Simulation summary

MoI$_4$(ads) → MoI$_3$(ads) + I(ads) on Mo(110) at an O precoverage of 10.7 nm⁻², 1.12 nm² cell
functional: harmonic transition-state theory on RPBE//rev-vdW-DF2
remark: the layer has a lower arrangement that the search missed; the saddle has no imaginary mode on a rigid slab; the layer rearranges into a higher form than its reference, and a lower one may exist; may be too fast, as any rise to the separated fragments isn't counted
log10 of the probability of reaction per impinging gas molecule at 300 °C, provided the layer does not block it: -9.8

amorphous In-Ga-Zn oxide (In:Ga:Zn = 2:1:2), O atom (neighbours Zn at 1.93 Å (which has 4 O), In at 2.09 Å (5 O), In at 2.09 Å (5 O), In at 2.41 Å (6 O)), defect-free, quenched sample 2, 1 eV broadening, energy scale calibrated to ZnO's measured peak
functional: LAK with a full core hole on r2SCAN geometries
remark: not checked against measurements; a learned potential made the glass
O K-edge XANES peak height (absolute cross section, peak 1 of 4): 0.73 Mb
O K-edge absorption cross section at the 2nd of 4 peaks: 0.75 Mb
O K-edge absorption cross section at the 3rd of 4 peaks: 0.76 Mb
oxygen K-edge X-ray absorption cross section at peak 4 of 4: 0.44 Mb

clean Rh(111) surface, band of the rock of CH3 bonded to two Rh (the higher in wavenumber of 2 such; one mode per cell) at the reacting site after the step AlMe3 → AlMe2* + Me*, 1.0 nm² cell
functional: GGA-PBEsol
remark: not checked against measurements; the product may have lower forms
surface-normal component of the infrared intensity per cell: 0.0 km/mol

gaseous SiF3(NEt2), name: (diethylamino)trifluorosilane
functional: CCSD(T)//ωB97X-D3(BJ)
remark: not checked against measurements; the ion is at best metastable; a dipole-bound anion wouldn't show in this basis
electron affinity (adiabatic): -0.89 eV

Ge(111):H (1 H per top Ge), etch step (*Ge)2Ge(OH)2 + HF(g) → (*Ge)GeF(OH)2 + *GeH (HF breaking the Ge-Ge back bond; once the site has reacted with 1 H2O), 1.25 nm² cell
functional: transition-state theory on rev-vdW-DF2//r2SCAN+rVV10
remark: r2SCAN+rVV10 missed its lab check on barriers; a higher saddle may lie on the way
log10 of the reaction rate per free site in s⁻¹ from the gas phase at 1 Torr and 25 °C: -14.7
log10 of the reaction rate per free site in s⁻¹ from the gas phase at 1 Torr and 250 °C: -7.3
log10 of the reaction rate per free site in s⁻¹ from the gas phase at 1 Torr and 600 °C: -3.3
log10 of the rate constant in s⁻¹ for reaction from the adsorbed state at 25 °C: -13.5
log10 of the rate constant in s⁻¹ for reaction from the adsorbed state at 250 °C: -2.1
log10 of the rate constant in s⁻¹ for reaction from the adsorbed state at 600 °C: 4.0

rock-salt Zn$_{0.67}$Mg$_{0.33}$O with 12.5% In substitution and 6.25% compensating cation vacancies (both per cation site), stress-free, one quasi-random Zn23Mg16In6O48 cell
functional: HSE06 on r2SCAN+rVV10 geometries
remark: the same calculation in r2SCAN+rVV10 missed its lab check
E − E$_{wz}$: 7.7 meV per formula unit

reaction Al(Me-amd)* → Al* + Me-amd* on Al/Cu-terminated θ-CuAl2(101), Me-amd: N,N'-dimethylacetamidinate
functional: harmonic transition-state theory on RPBE//rev-vdW-DF2
log10 k$_f$(200 °C) in s⁻¹: 3.4
log10 k$_f$(300 °C) in s⁻¹: 4.9
log10 k$_f$(400 °C) in s⁻¹: 6.0
log10(k$_{rev}$/s⁻¹) at 300 °C, per site at unit coverages: 7.1

zirconium carbide (space group Fm$\bar{3}$m), Na diffusing by the vacancy mechanism, on Zr's site, paired with a vacancy of Zr
functional: PBEsol on r2SCAN geometries
remark: the same calculation in r2SCAN missed its lab check
activation energy of diffusion at a fixed vacancy concentration: 2.57 eV

amorphous oxide of In and Ga in the atomic ratio 3:1, 54 In atoms, defect-free, quenched sample 5
functional: r²SCAN
remark: not checked against measurements; a learned potential made the glass
initial-state ΔBE(In 1s), avg. of the 16 atoms bonded to 5 O vs. avg. of all In: 0.06 eV
initial-state ΔBE(In 1s), avg. of the 34 atoms bonded to 6 O vs. avg. of all In: -0.03 eV
initial-state ΔBE(In 1s), avg. of the 3 atoms bonded to 7 O vs. avg. of all In: -0.09 eV

monoclinic hafnia, point defect P$_\text{O}$, threefold O site, charge -1, P relaxed off the site, no free-carrier scattering, 1e20 defects/cm³
functional: r2SCAN + T-matrix and Boltzmann transport
remark: this method missed its lab check on dopants that give free carriers; the defect's scattering is probably a little low; the host's anharmonic force constants fit less well than usual
average inverse relaxation time for phonon-defect scattering at 1.5 THz (force-constant change ΔK only): 5.6 ns⁻¹
average inverse relaxation time for phonon-defect scattering at 2 THz (force-constant change ΔK only): 33 ns⁻¹
average inverse relaxation time for phonon-defect scattering at 3 THz (force-constant change ΔK only): 79 ns⁻¹
average inverse relaxation time for phonon-defect scattering at 4 THz (force-constant change ΔK only): 80 ns⁻¹
average inverse relaxation time for phonon-defect scattering at 6 THz (force-constant change ΔK only): 130 ns⁻¹
average inverse relaxation time for phonon-defect scattering at 8 THz (force-constant change ΔK only): 140 ns⁻¹

the reaction IrCl3* → IrCl2* + Cl* on Ir(111) precovered with 21.3 B per nm², 1.03 nm² cell
functional: optB88-vdW//rev-vdW-DF2
remark: the same calculation in rev-vdW-DF2 missed its lab check on clean surfaces' barriers; the barrier may be too high, as the path starts above the reactants' lowest state; the saddle has no imaginary mode on a rigid slab; the surface itself rearranges; the search may have missed a lower arrangement of the layer; the clean surface's value is doubtful
TS energy shift, covered minus clean surface, gas-referenced: -0.91 eV

zinc-blende gallium antimonide, V$_\text{Ga}$–H$_\text{i}$ pair, in its lowest form at each charge
functional: HSE06
remark: not checked against measurements
defect level E(-1/-2) − E$_v$, hydrostatic strain with ΔV/V₀ = -1.5%: 0.230 eV
defect level E(-1/-2) − E$_v$, hydrostatic strain with ΔV/V₀ = +1.5%: 0.234 eV
thermodynamic transition level -1/-2 above the valence band edge for -2% biaxial strain on (001), in the most stable defect orientation: 0.235 eV
thermodynamic transition level -1/-2 above the valence band edge for +2% biaxial strain on (001), in the most stable defect orientation: 0.145 eV
Fermi level above E$_V$ at which the stable charge state changes between -1 and -2, for the lowest-energy defect orientation at -1% strain under uniaxial stress along [110]: 0.218 eV
Fermi level above E$_V$ at which the stable charge state changes between -1 and -2, for the lowest-energy defect orientation at +1% strain under uniaxial stress along [110]: 0.220 eV

reaction Co(acac)3(g) + 2 SiH3N(CH3)2(g) → CoSi2(s) + 9/5 CH2CCCCH2(g) + 2 CH3NCH2(g) + 6 CO(g) + 109/10 H2(g), acac: acetylacetonate
functional: optB88-vdW//rev-vdW-DF2
remark: this method missed its lab check, putting depositions too far uphill
electronic contribution to the reaction energy: 18.19 eV
Gibbs reaction energy at 200 °C, all gases at 1 bar each: 3.58 eV
Gibbs reaction energy at 300 °C, all gases at 1 bar each: 1.08 eV
Gibbs reaction energy at 400 °C, all gases at 1 bar each: -1.44 eV

zinc-blende indium phosphide, Se$_\text{P}$–V$_\text{P}$ pair, charge +1, spin 1/2, about C1 symmetry
functional: DD-PBE0 on HSE06 geometries
remark: this charge is never the stable one
spin population summed over all In atoms: 0.64 electrons
spin population summed over all P atoms: 0.34 electrons
spin population summed over all Se atoms: 0.02 electrons

HfZrO4 (space group Cmmm), K on Hf's site
functional: r2SCAN with HSE06 band edges + a polaron self-interaction correction
zero-phonon transition energy for electron capture by the q = -2 defect: 4.22 eV
Franck-Condon shift d$_{FC}$ for capture of an electron by a center of charge -2: 1.49 eV
mean phonon energy ħω for electron capture at q = -2: 52 meV
lower limit of the Huang-Rhys parameter for electron capture at q = -2: 28.4
classical nonradiative multiphonon (NMP) barrier for electron capture in charge state -2: 1.25 eV
full width at half maximum of the emission band at 300 K for electron capture at charge -2: 0.75 eV

a-InGaZnO$_4$ terminated by OH at an areal density of 6.9 nm⁻², band of the O-H stretch of OH bonded to Ga and In (one mode per cell) at the reacting site before the step O-H* + MoO2Cl2 → O-MoO2Cl* + HCl, 1.2 nm² cell
functional: r2SCAN+rVV10
remark: such values missed their lab check in r2SCAN+rVV10; one small patch, and a learned potential made the glass
harmonic frequency: 3772 1/cm
0→1 transition wavenumber (Morse oscillator estimate): 3586 1/cm
harmonic frequency of the deuterated isotopologue (D replacing H): 2746 1/cm

hafnium carbide (space group Fm$\bar{3}$m), in shear on (111) along [11-2], other stresses relaxed
functional: r²SCAN
remark: not checked against measurements; in r2SCAN an instability sets in before the peak
shear strain (engineering) at peak stress: 42 %

4H-silicon carbide (space group P6$_3$mc), pair made of substitutional S on the C site and substitutional vanadium on the Si site, 4H polytype, charge +3, on the C site with 4 Si at 1.89 Å and the Si site with 4 C at 1.88 to 1.89 Å, atom: V with 4 C at 1.90 to 2.19 Å, 1 S at 2.47 Å and 3 Si at 2.58 to 2.59 Å, part of the defect
functional: r²SCAN
V Bader charge q (ground state): 1.59 e

iridium monosilicide (space group Pnma), point defect Ta$_\text{Si}$, rich limits set by the pure elements or spontaneous vacancies, ignoring other compounds
functional: optB86b-vdW on r2SCAN geometries
remark: not checked against measurements
defect formation energy of dissolved Ta, Ir-rich chemical potentials, bulk Ta reference: -0.18 eV
defect formation energy of dissolved Ta, Si-rich chemical potentials, bulk Ta reference: 1.12 eV

gaseous TiF3(NH3), name: amminetrifluorotitanium
functional: B2GP-PLYP-D3(BJ)//ωB97X-D3(BJ)
remark: not checked against measurements; a ground state's spin is unsure; this method's vertical and adiabatic electronic energies are in an impossible order, so at least one is poor
adiabatic EA (anion relaxes to weakly associated fragments): 0.04 eV

hydroxyl-terminated α-Al$_2$O$_3$(0001), 15.3 bridging OH per nm², reaction O-H* + (O)2MoCl3* → (O)3MoCl2* + HCl (later ligand exchange; following O-H* + MoCl5 → O-MoCl4* + HCl and then O-H* + O-MoCl4* → (O)2MoCl3* + HCl; the grafted Mo is bonded to two O and one OH of the surface), 1.37 nm² cell
functional: r2SCAN+rVV10
remark: not checked against measurements
net reaction energy to the desorbed, separated products: 1.11 eV
reaction energy including product desorption, at the best site found: 1.03 eV
reaction energy ΔE before by-product desorption, products adsorbed: 0.58 eV
product desorption energy: 0.53 eV

[Sn(C$_5$H$_7$O$_2$)(OH)(H$_2$O)] (solvent: water), distorted seesaw, singlet, ligand bound by 2 carbonyl O; ligand, in any protonation state: acetylacetonate
functional: ωB97M-V/SMD//B3LYP-D4 with no outer waters
HOMO energy level (E$_{HOMO}$): -8.863 eV
lowest virtual orbital energy ε$_L$ (possibly a diffuse state): 0.611 eV
implicit-solvent free energy of solvation: -67.4 kJ mol⁻¹
electric dipole moment (μ): 5.45 D

zinc-blende GaP (space group F-43m), O on P's site next to a vacancy of Ga, charge -1, spin 1/2, about C1 symmetry, nucleus: P with 4 Ga at 2.36 to 2.41 Å, 3.97 Å from the atom with the most spin
functional: DD-PBE0 on HSE06 geometries
remark: the isotropic part lacks core polarization
isotropic ³¹P hyperfine coupling constant: 32.2 MHz
anisotropic part of the ³¹P hyperfine tensor, (A∥ − a$_{iso}$)/2: 16.0 MHz

reaction Ni(acac)2(g) + 2 BH3(g) → Ni(s) + 2 BH2OC(CH3)(CHC(CH3)(O))(g) + H2(g), acac: acetylacetonate
functional: ωB97M-V with measured sublimation enthalpies
remark: this method missed its lab check
reaction enthalpy at 298 K: -4.08 eV

amorphous In-Ga-Zn-O (In:Ga:Zn = 2:3:1), In atom (bonded to 5 O; 3.19 Å from the defect) at an O vacancy (charge +2; the missing O was bonded to 2 In, 1 Ga and 1 Zn; nearest metals In at 2.1 Å, Ga at 2.2 Å, In at 2.3 Å, Zn at 2.6 Å and In at 3.2 Å)
functional: HSE06 on r2SCAN geometries
remark: such values missed their lab check, which had only other elements; a learned potential made the glass
¹¹⁵In nuclear quadrupole coupling constant (C_Q): 256 MHz

ordered GeSe$_{0.25}$S$_{0.75}$ (space group P$\bar{1}$), point defect Ta$_\text{i}$, an ordered alloy
functional: r2SCAN+rVV10
remark: this charge state isn't settled
tantalum Bader net charge at a total defect charge of -1: 1.43 e
tantalum Bader net charge at a total defect charge of -2: 1.37 e

carbon (space group Fd-3m), substitutional manganese, charge 0, spin 1/2, about D2d symmetry, nucleus: C with 4 C at 1.51 to 1.55 Å, 2.55 Å from the atom with the most spin, mean of 4 alike
functional: DD-PBE0 on HSE06 geometries
isotropic HFCC for ¹³C: 24.1 MHz
dipolar part of the ¹³C hyperfine interaction, (A∥ − A$_{iso}$)/2: 2.42 MHz
Voronoi atomic spin population ρ: 0.015 electrons

Cl-terminated Si$_{0.5}$Ge$_{0.5}$(100)-(2×1) surface with one Cl per dimer atom, etch step Cl(g) → Cl (on its neighbour Si), with none of the surface's bonds parted (the first reaction of Cl• near the Si-Si back bond of (*GeCl)(*Si)2SiCl), near the site: one Si atom starts bonded to Si at 2.35, Ge at 2.38, Ge at 2.40, Ge at 2.40 Å, 1.22 nm² cell
functional: r2SCAN+rVV10
remark: this method missed its lab check on barriers; another bond may react more easily; its electronic state is in doubt; one random arrangement of the alloy; semilocal DFT tends to lower or remove radicals' barriers; the etchant has already bound at the start; the saddle may be that of another motion
activation barrier from the start of the path: 0.00 eV

reaction RuCp2* → Ru(cyclo[CCHCHCHCH])(Cp)* + H* on Ru(10-15) precovered with 1.8 (Cp) per nm², 1.69 nm² cell
functional: rev-vdW-DF2
carbon-hydrogen distance in the activated complex (bond being broken): 1.49 angstrom
rigid-slab imaginary frequency at the first-order saddle point, given as a positive number: 798 1/cm
net atomic Bader charges summed over the adsorbate in the transition state: -0.83 e
ZPE difference between transition state and initial state: -0.14 eV

gaseous CuH(vtms), name: hydrido(vinyltrimethylsilane)copper
functional: G0W0@ωB97X-D3(BJ)//ωB97X-D3(BJ)
remark: not checked against measurements
binding energy of occupied level 19, counted from the highest, with levels of like energy grouped: 25.1 eV

fragmentation of adsorbed SiICH$_3$ into CH$_3$ and SiI adspecies on Si-terminated Mo$_5$Si$_3$(110)
functional: RPBE//rev-vdW-DF2
activation barrier relative to the adsorbed reactant: 1.59 eV

Ti$_2$AlN (space group P6$_3$/mmc), one O atom captured by the Ti monovacancy, O next to 3 Al and 1 Ti
functional: r²SCAN
O vibrational energy ħω (lowest of three modes, frozen host lattice): 42 meV
energy quantum of the second-highest of the three localised oxygen vibrations with the host held fixed: 67 meV
ħω_max of the three O modes (fixed host): 67 meV